Calculated properties

## BP3N6 (P21/c)
r2SCAN results
wavenumber of the most intense infrared band: 1291 cm^-1
integrated molar absorption coefficient of the strongest IR band: 1316 km/mol
total infrared intensity: 14010 km/mol
highest polar LO phonon frequency: 1403 cm^-1

## Ca10Si3O12(SO4)3F2 (P-6)
r2SCAN results
wavenumber of the most intense infrared band: 913 cm^-1
integrated molar absorption coefficient of the strongest IR band: 4089 km/mol
total infrared intensity: 24976 km/mol
highest polar LO phonon frequency: 1189 cm^-1

## Li2SeO4·H2O (P2_1, No. 4)
r2SCAN results
wavenumber of the most intense infrared band: 3485 cm^-1
integrated molar absorption coefficient of the strongest IR band: 530 km/mol
total infrared intensity: 4789 km/mol
highest polar LO phonon frequency: 3654 cm^-1

## LiZnPO4 (Pna2_1, No. 33)
r2SCAN results
wavenumber of the most intense infrared band: 1012 cm^-1
integrated molar absorption coefficient of the strongest IR band: 826 km/mol
total infrared intensity: 3914 km/mol
highest polar LO phonon frequency: 1152 cm^-1

## RbAsF6 (R-3, No. 148)
r2SCAN results
wavenumber of the most intense infrared band: 673 cm^-1
integrated molar absorption coefficient of the strongest IR band: 633 km/mol
total infrared intensity: 1411 km/mol
highest polar LO phonon frequency: 729 cm^-1

## YGaS3 (Ama2, No. 40)
r2SCAN+rVV10 and r2SCAN results
wavenumber of the most intense infrared band: 236 cm^-1
integrated molar absorption coefficient of the strongest IR band: 402 km/mol
total infrared intensity: 2040 km/mol
highest polar LO phonon frequency: 428 cm^-1

## HgCdO2 (R-3m, No. 166)
r2SCAN results
wavenumber of the most intense infrared band: 599 cm^-1
integrated molar absorption coefficient of the strongest IR band: 1095 km/mol
total infrared intensity: 1763 km/mol
highest polar LO phonon frequency: 706 cm^-1

## CuGaTeSe (Cc, No. 9)
r2SCAN+rVV10 and r2SCAN results
wavenumber of the most intense infrared band: 233 cm^-1
integrated molar absorption coefficient of the strongest IR band: 172 km/mol
total infrared intensity: 543 km/mol
highest polar LO phonon frequency: 251 cm^-1

## BaS3O9 (P21)
r2SCAN results
wavenumber of the most intense infrared band: 1286 cm^-1
integrated molar absorption coefficient of the strongest IR band: 762 km/mol
total infrared intensity: 6357 km/mol
highest polar LO phonon frequency: 1346 cm^-1

## TlPd3O4 (Fm-3m, No. 225)
r2SCAN results
wavenumber of the most intense infrared band: 607 cm^-1
integrated molar absorption coefficient of the strongest IR band: 1575 km/mol
total infrared intensity: 2059 km/mol
highest polar LO phonon frequency: 626 cm^-1

## CaZnNiF6 (P4_2nm, No. 102)
r2SCAN+U and HSE06 results
wavenumber of the most intense infrared band: 402 cm^-1
integrated molar absorption coefficient of the strongest IR band: 745 km/mol
total infrared intensity: 2176 km/mol
highest polar LO phonon frequency: 528 cm^-1

## BaCa3Si10O6N12 (P1, No. 1)
r2SCAN results
wavenumber of the most intense infrared band: 835 cm^-1
integrated molar absorption coefficient of the strongest IR band: 3911 km/mol
total infrared intensity: 33753 km/mol
highest polar LO phonon frequency: 1235 cm^-1

## Ba3Si2B6O16 (P-1, No. 2)
r2SCAN results
wavenumber of the most intense infrared band: 928 cm^-1
integrated molar absorption coefficient of the strongest IR band: 3357 km/mol
total infrared intensity: 23011 km/mol
highest polar LO phonon frequency: 1448 cm^-1

## CrSnO4 (C2/m, No. 12)
r2SCAN+U and HSE06 results
wavenumber of the most intense infrared band: 407 cm^-1
integrated molar absorption coefficient of the strongest IR band: 2454 km/mol
total infrared intensity: 8470 km/mol
highest polar LO phonon frequency: 830 cm^-1

## MgCo2Mn2O8 (Imm2, No. 44)
r2SCAN+U and HSE06 results
wavenumber of the most intense infrared band: 478 cm^-1
integrated molar absorption coefficient of the strongest IR band: 1639 km/mol
total infrared intensity: 9061 km/mol
highest polar LO phonon frequency: 739 cm^-1

## K2Mn3(SO4)3(OH)2·2H2O (Cmc2_1, No. 36)
r2SCAN+U and HSE06 results
wavenumber of the most intense infrared band: 3293 cm^-1
integrated molar absorption coefficient of the strongest IR band: 3090 km/mol
total infrared intensity: 19126 km/mol
highest polar LO phonon frequency: 3761 cm^-1